Computed values

[HSE06 on r2SCAN geometries] BAs [#216], (111) ISF, in-plane biaxial strain of +2% (positive = tensile), periodic array with 47 Å spacing (remark: not checked against measurements): calculated band gap of the unfaulted crystal = 1.750 eV